DFT results

Compound; Symmetry; System; Method; Remark; Result
VMnNi14; P4/mmm; neutral hydrogen interstitial (H_{i}), 32-atom simulation cell; r2SCAN; doubtful; "near-Fermi-level density of states (DOS, window half-width ≈ 0.4 eV) 0.998 states/eV per atom; spin polarisation of the electronic states near the Fermi level -53.02 %; net spin magnetisation per cell 19.2 Bohr magnetons; highest spin moment of any atom 3.509 Bohr magnetons"
Ta3Nb2W5; P2/m; -; r2SCAN; -; near-Fermi-level density of states (DOS, window half-width ≈ 0.4 eV) 0.765 states/eV per atom
MoSi2-type Ti2Pd; I4/mmm; Bi substituting for Pd, 1 in 9; N12; -; near-Fermi-level density of states (DOS, window half-width ≈ 0.4 eV) 0.979 states/eV per atom
phi-AgIn2; I4/mcm; -; optB88-vdW; doubtful; near-Fermi-level density of states (DOS, window half-width ≈ 0.4 eV) 0.370 states/eV per atom
Ag14SnGe; Amm2; neutral Sn-on-Ag antisite (site 4 of 7), 32-atom cell; PBEsol; -; near-Fermi-level density of states (DOS, window half-width ≈ 0.4 eV) 0.290 states/eV per atom
CrMoAg6S8; Amm2; -; PBEsol; -; "near-Fermi-level density of states (DOS, window half-width ≈ 0.4 eV) 0.276 states/eV per atom; spin polarisation of the electronic states near the Fermi level 42.76 %; highest spin moment of any atom 1.688 Bohr magnetons; formation energy referenced to the I-42m phases of CrAg3S4 and MoAg3S4 -10.97 meV per atom"
Ba2Pd3AgIn4; C222; indium-site lead (Pb_{In}) (site 2 of 3), 1 in every 12 substituted; PBEsol; -; near-Fermi-level density of states (DOS, window half-width ≈ 0.4 eV) 0.568 states/eV per atom
Zr3Te; P4/mmm; tellurium-site sulfur (S_{Te}), 1 in every 8 substituted; r2SCAN; -; near-Fermi-level density of states (DOS, window half-width ≈ 0.4 eV) 0.826 states/eV per atom
kotulskite (PdTe); -; palladium-site tungsten (W_{Pd}), 1 in every 16 substituted; AM05; -; near-Fermi-level density of states (DOS, window half-width ≈ 0.4 eV) 0.599 states/eV per atom
CaRuBi2O8; P2/m; neutral oxygen vacancy (V_{O}) (site 1 of 3), 24-atom simulation cell; SOGGA; -; near-Fermi-level density of states (DOS, window half-width ≈ 0.4 eV) 0.444 states/eV per atom
L12 TaRh3; -; tantalum-site zirconium (Zr_{Ta}), 1 in every 8 substituted; LDA (VWN); -; near-Fermi-level density of states (DOS, window half-width ≈ 0.4 eV) 0.664 states/eV per atom
MoRh6Ga; P4/mmm; -; OFR2; -; near-Fermi-level density of states (DOS, window half-width ≈ 0.4 eV) 0.719 states/eV per atom
Ti4AuC2As; P-6m2; gold-site copper (Cu_{Au}), 1 in every 4 substituted; r2SCAN; -; near-Fermi-level density of states (DOS, window half-width ≈ 0.4 eV) 0.617 states/eV per atom
CaCuO2; P4/mmm; Mo substituting for Cu, 1 in 8; HSE06; -; near-Fermi-level density of states (DOS, window half-width ≈ 0.4 eV) 0.124 states/eV per atom
LaTiPO; P4/nmm; Zr substituting for La, 1 in 8; HSE06; -; near-Fermi-level density of states (DOS, window half-width ≈ 0.4 eV) 0.351 states/eV per atom
Ca6RhPt; Amm2; -; TM; -; near-Fermi-level density of states (DOS, window half-width ≈ 0.4 eV) 0.608 states/eV per atom